Computed values

SrFe2O4 [P2_1/c, no. 14]
functional: r2SCAN+U
E_f: -2.2 eV atom⁻¹